First-principles data

| Crystal | System | Theory | Remark | Stable charge state across the band gap of bixbyite In2O3 [e] |
|---|---|---|---|---|
| one In atom replacing Al in the vicinity of the bixbyite-type In2O3(001)/amorphous Al2O3 interface | 0.9 Å from interface 1 in a-Al2O3, coordinated by 4 O | TASK | one site in one model; shallow levels aren't counted | 0.00 |